Computed values

When Ta$_{6}$SrO$_{16}$ (Amm2, orthorhombic) is calculated with r2SCANh, the total magnetic moment per atom is 0.00 Bohr magnetons per atom.
We ran DFT (r2SCAN) on Fe13Ge3 (Pm-3m) and found that its total magnetic moment per atom is 2.09 Bohr magnetons per atom.
When Ta2NiAs (P21/m) is calculated with DFT (PBEsol), the total magnetic moment per atom is 0.00 Bohr magnetons per atom.
We ran rev-vdW-DF2 on Bi$_{4}$AsTe$_{7}$ (P$\bar{3}$m1, trigonal) and found that its total magnetic moment per atom is 0.00 Bohr magnetons per atom.